Calculated properties

C13H12F3IN2 (P-1) | r2SCAN+rVV10 | mean Bader charge (C): 0.29 e | mean Bader charge (H): 0.06 e | mean Bader charge (N): -1.30 e | mean Bader charge (I): 0.24 e | mean Bader charge (F): -0.68 e
WEr2O6 (P2/c) | r2SCAN meta-GGA | mean Bader charge (Er): 2.25 e | mean Bader charge (W): 3.13 e | mean Bader charge (O): -1.27 e
RhBe2RbF8 (R-3m) | r2SCAN meta-GGA | calculated band gap: 2.6 eV
PuAgNa2I6 (R3) | r2SCAN+U | nearest neighbours (Ag–I): 3.01 Å | nearest neighbours (Pu–I): 3.11 Å | nearest neighbours (Na–I): 3.15 Å